{"compound": "2H-AlN", "system": "substitutional platinum on the aluminum site, charge +2, spin 1/2, about Cs symmetry, nucleus: N with 3 Al at 1.90 to 1.95 Å and 1 Pt at 1.97 Å, 1.97 Å from the atom with the most spin, mean of 2 alike", "method": "r²SCAN on HSE06 geometries", "quadrupolar coupling constant CQ for nitrogen-14 [MHz]": 3.34, "atomic spin population (Voronoi partitioning) [electrons]": 0.186}
{"compound": "h-BN", "space_group": "P63/mmc", "system": "N on B's site next to a vacancy of B, at the measured lattice, charge 0, spin 1/2, about Cs symmetry, nucleus: N with 2 B at 1.39 Å, with the most spin", "method": "r²SCAN on HSE06 geometries", "quadrupolar coupling constant CQ for nitrogen-14 [MHz]": 1.14, "atomic spin population (Voronoi partitioning) [electrons]": 0.494}